Simulation summary

DFT (r2SCAN) run on LaAu2In3 (C2/m) finished: worst-axis ρ_0λ = 50.0 ×10⁻¹⁶ Ω m²
DFT (r2SCAN) run on Sc2NiRhAl4 (Amm2) finished: worst-axis ρ_0λ = 19.7 ×10⁻¹⁶ Ω m²
DFT (r2SCAN) run on Ca3Au3Zn2 (Cmcm) finished: worst-axis ρ_0λ = 28.7 ×10⁻¹⁶ Ω m²
DFT (r2SCAN) run on Sc3Ni8Pt (R3m) finished: worst-axis ρ_0λ = 31.1 ×10⁻¹⁶ Ω m², spin polarization of the current = 17 %
DFT (r2SCAN) run on Y5SbS4 (Immm) finished: worst-axis ρ_0λ = 22.3 ×10⁻¹⁶ Ω m²
DFT (r2SCAN) run on La2AgSi (P21/m) finished: worst-axis ρ_0λ = 45.8 ×10⁻¹⁶ Ω m², spin polarization of the current = 36 %
DFT (r2SCAN) run on V2NiGa (Immm) finished: worst-axis ρ_0λ = 34.8 ×10⁻¹⁶ Ω m²
DFT (r2SCAN) run on Ca2GaGe (P21/m) finished: worst-axis ρ_0λ = 66.1 ×10⁻¹⁶ Ω m²
DFT (r2SCAN) run on CaSc2Se3 (Immm) finished: worst-axis ρ_0λ = 20.1 ×10⁻¹⁶ Ω m²
DFT (r2SCAN) run on Ba3AgZn2 (P4/mmm) finished: worst-axis ρ_0λ = 20.6 ×10⁻¹⁶ Ω m²
DFT (r2SCAN) run on Sc2Ni2Si (Immm) finished: worst-axis ρ_0λ = 24.9 ×10⁻¹⁶ Ω m²
DFT (r2SCAN) run on Pd8TeSe2 (C2/m) finished: worst-axis ρ_0λ = 31.8 ×10⁻¹⁶ Ω m²